First-principles data

According to DFT-PBEsol, the (100) surface plane of Au-In compound AuIn8 in I4/mmm (slab thickness = 9.8 Å) has a density of states within about 0.2 eV of the Fermi level of 0.374 states/eV per atom.